* loss of one H atom from adsorbed CH₂C(C)C to the Ni(111) surface, leaving CHC(C)C* and H*: rev-vdW-DF2 (remark: this method missed its lab check) activation barrier from the adsorbed reactant 0.95 eV
* reaction Ir(CH3C(O)CHC(CH2)O)* → Ir* + CH3C(O)CHC(CH2)O* on Si-terminated IrSi(011) (axes b < a < c): optB88-vdW//rev-vdW-DF2 (remark: the same calculation in rev-vdW-DF2 missed its lab check; the surface itself rearranges; the barrier may be too low, as DFT didn't follow the whole path; DFT didn't follow the whole path) activation barrier from the adsorbed reactant 0.88 eV
* loss of one H atom from adsorbed H₂O to the Mo(321) surface, leaving OH* and H*: rev-vdW-DF2 (remark: this method missed its lab check) activation barrier from the adsorbed reactant 0.36 eV, energy of the transition state relative to the gas-phase reactant -0.49 eV
* the reaction SiF3I* → SiF2I* + F* on Si/Ti-terminated C54-TiSi2(131) (axes a < b < c): optB88-vdW//rev-vdW-DF2 (remark: the same calculation in rev-vdW-DF2 missed its lab check; DFT didn't follow the whole path) activation barrier from the adsorbed reactant 0.44 eV, energy of the transition state relative to the gas-phase reactant -0.53 eV
* reaction Ru(dmbd)(CO)3* → Ru(dmbd)(CO)2* + CO* on Ru(0001) precovered with 1.3 dmbd per nm², 1.59 nm² cell, dmbd: 2,3-dimethylbutadiene: rev-vdW-DF2 (remark: this method missed its lab check on clean surfaces' barriers; a ligand is bound by another atom than usual) activation barrier from the adsorbed reactant 0.17 eV
* the reaction CH3CH* → CH3C* + H* on Ir(211): RPBE//rev-vdW-DF2 activation barrier from the adsorbed reactant 0.37 eV
* reaction SiCH3* → CH3* + Si* on Si-terminated TiSi(210) (axes b < c < a): r2SCAN+rVV10//rev-vdW-DF2 (remark: the same calculation in rev-vdW-DF2 missed its lab check) activation barrier from the adsorbed reactant 1.02 eV
* reaction chain-C6* → 2 CCC* on Ni/Si-terminated NiSi(111), chain-C6: a chain of bare carbon atoms: r2SCAN+rVV10//rev-vdW-DF2 (remark: the same calculation in rev-vdW-DF2 missed its lab check; the surface itself rearranges; the barrier may be too low, as DFT didn't follow the whole path) activation barrier from the adsorbed reactant 1.67 eV